Simulation summary

[PBEsol] TiRuNiAl (space group P4mm, No. 99), (110) face, film 6.4 angstroms in thickness: electron work function = 4.7 eV
[PBEsol] TiP-type HfAs, (11-20) face, film 5.6 angstroms in thickness: electron work function = 4.2 eV
[revPBE] delta-HfN, (001) face, film 11.3 angstroms in thickness: electron work function = 2.2 eV; vs expt.: HfN (Fm-3m): work function 3.7 eV
[WC] TaN, (10-10)-cut slab, ≈8-Å-thick layer: electron work function = 4.0 eV
[vdW-DF-cx] MoPt, (001)-cut slab, thickness ≈ 10 Å, indexed as {10-10} in the underlying hexagonal cell, Ir substituted for the outermost Pt: electron work function = 4.7 eV
[LDA] TiPBr, neutral Br vacancy in a sheet, 36-atom cell (remark: doubtful): electron work function = 4.3 eV
[PBE+D3(BJ)] Ca2CuO3, (001) film, about 12 Å thick, with Sr for the outermost Ca: electron work function = 2.0 eV
[LDA] PtNi3 (space group C2/m, No. 12), (110) face, film 8.8 angstroms in thickness: electron work function = 5.1 eV
[PBE] GaSe, neutral v_Ga defect (site 1 of 3) in a sheet, 36-atom supercell (remark: doubtful): electron work function = 5.4 eV
[PBEsol] TiSi2, (001)-cut slab, thickness ~8 Å, Ta replacing the outermost Ti atoms: electron work function = 4.2 eV
[MS2] GaAlO3 (space group R3m, No. 160), two-dimensional (2D) nanosheet, 3L (remark: doubtful): electron work function = 8.5 eV
[PBE] L12 Pd3Sn, (111) face, film 13.8 angstroms in thickness: electron work function = 4.8 eV